Simulation summary

r²SCAN run on W9Tc11Zn3Si37 [P4mm] finished: mean atomic volume = 13 Å³ per atom
HSE run on InGa2O3N [R3m] finished: calculated bandgap = 2.6 eV
r²SCAN run on MgZnTe2 [P-4m2], (100) surface finished: surface energy γ = 0.3 J/m²
HSE run on CuSb4I11Br8Cl24 [P-1] finished: calculated bandgap = 1.8 eV
r²SCAN run on Ba3Nb2O7(O2) [Cm], (11-2) surface finished: surface energy γ = 0.6 J/m²
r²SCAN run on AlO(OH) (aluminium oxyhydroxide) [I4/m] finished: average surface energy γ_avg of the Wulff particle = 0.27 J/m², percentage of total facet area from the dominant form in the equilibrium morphology = 90 %, flatness of the minimum-surface-energy crystal shape = 1, elongation of the equilibrium crystal shape = 5.52, Wadell sphericity of the Wulff polyhedron = 0.64, energy of formation of a 5 nm nanocrystal = -2.401 eV atom⁻¹ [experiment: AlO(OH) (boehmite, Cmcm): mean surface energy = 0.5 J/m²]
r²SCAN run on Fe4Ge2B [I4/mcm] finished: mass per unit volume = 7.51 g/cm^3, formation energy ΔE_cp relative to the most competing phases = 76 meV/atom, crystal binding energy relative to isolated atoms = 4.72 eV atom⁻¹, total DOS at the Fermi energy = 0.54 per eV per atom
the study of adsorption in HSE06 (starting from r2SCAN's structures) run on ScNb2C3 (01-12) surface [P-3m1] finished: hydrogen adsorption energy calculated with the HSE06 hybrid functional = -0.80 eV
r2SCAN+rVV10 run on B4As3P [Pmn2_1] finished: mean atomic volume = 13 Å³ per atom
r2SCAN+D4 run on Ti2Nb4N3I2Cl4 (001) surface [C2/m] finished: electron work function = 4.0 eV
r²SCAN run on KAl2PSe2 [P-4m2] finished: bulk modulus = 46 GPa
r²SCAN run on TlRh2O4 (110) surface [Fd-3m] finished: electron work function = 4.6 eV